Calculated properties

Within r2SCAN meta-GGA, a Cu atom occupying a Mg lattice site in Mg-Y-Rh compound MgY2Rh (No. 123) (1 in 8) is found to have a density of states within about 0.4 eV of the Fermi energy of 0.687 states/eV per atom.
Within HSE06 hybrid DFT, a (11-20) slab of niobium ruthenium germanide NbRuGe (No. 187) (4.2 Å film) is found to have a workfunction of 4.6 eV.
MgZn4S4Te (No. 160) was studied in DFT (PBEsol), where its directional harmonic mean hole mass ⟨1/m_h*⟩⁻¹ equals 0.280 m_e, its polycrystalline shear modulus in the Voigt-Reuss-Hill approximation equals 27.08 GPa, its Young's modulus E in the Hill approximation equals 71.43 GPa, its elastic modulus C11 equals 105.8 GPa and its elastic modulus C12 equals 49.36 GPa.
Within DFT-LDA, the Fe-Co-Pt-Ni compound Fe6Co2PtNi (No. 99) is found to have a density of states within about 0.4 eV of the Fermi energy of 1.145 states/eV per atom, a spin polarization around the Fermi energy of -30.97 % and a maximum spin magnetic moment on a single atom of 2.638 Bohr magnetons.
A thin (100)-oriented layer of barium silver copper antimonide BaAgCuSb2 (about 7 Å thick (on the ordered crystal's own axes), with Au for the outermost Cu) was studied in r2SCAN meta-GGA, where its workfunction equals 4.0 eV.
the iron(II) niobate (001) surface (No. 12) (17.9 Å film) was studied in r2SCAN+rVV10, where its electron affinity equals 3.0 eV.
Within rVV10, an Al atom occupying a Sn lattice site in tin zirconium niobium sulfide SnZrNb2S8 (No. 156) (1 in 4) is found to have a substitution energy of -1.3 eV.
A Cl atom occupying an O lattice site in titanium vanadium oxide TiVO3 (No. 148) (1 in 24) was studied in DFT (PBEsol), where its total spin magnetic moment of the cell equals 0.995 Bohr magnetons and its maximum spin magnetic moment on a single atom equals 1.552 Bohr magnetons.
the SrAs2O6 (10-11) surface (No. 193) (7.9 Å film) was studied in HSE03, where its calculated minimum direct band gap equals 4.749 eV.
A (010) slab of Mg-La-Pt-Pd compound Mg4La2PtPd (No. 38) (8.5 Å film) was studied in r2SCAN meta-GGA, where its density of states within about 0.2 eV of the Fermi energy equals 0.726 states/eV per atom.
Within r2SCAN+SOC, a neutral Na-on-Tl antisite (next to 5 K, 1 Na and 6 Tl) in K8Na3Tl13 (R-3m) (24-atom cell) is found to have a density of states within about 0.4 eV of the Fermi energy of 0.342 states/eV per atom.
A (110) slab of Ta-Cu-Zn compound TaCuZn2 (No. 99) (7.9 Å film) was studied in rev-vdW-DF2 (remark: doubtful: it includes the strain energy of another functional's geometry), where its surface energy σ equals 1.9 J m⁻².